Simulation summary

A nearest-neighbor Ti_Hf–F_O pair in ZrHfO₄ (#7) (polar orthorhombic phase, Hf and Zr in alternate (001) planes, charge +2, spin 1/2, on the O site with 1 Hf and 2 Zr at a mean 2.11 Å, about C1 symmetry, nucleus: Zr with 7 O at 2.02 to 2.36 Å, 2.36 Å from the atom with the most spin) was studied in PBEsol on HSE06 geometries, where its net unpaired spin inside the atomic Voronoi polyhedron equals -0.003 electrons. A nearest-neighbor Mg_C–Be_C pair in C (#227) (charge -1, spin 1/2, about Cs symmetry, nucleus: C with 4 C at 1.53 to 1.55 Å, 2.37 Å from the atom with the most spin) was studied in HSE06, where its ¹³C isotropic hyperfine parameter a_iso equals 25.8 MHz, its b(¹³C) (where A∥ = a + 2b) equals 4.29 MHz, its net unpaired spin inside the atomic Voronoi polyhedron equals 0.032 electrons, its net s-electron spin within the atom's projector augmented-wave sphere equals 0.004 electrons and its p-orbital spin population in the atom's PAW sphere equals 0.021 electrons.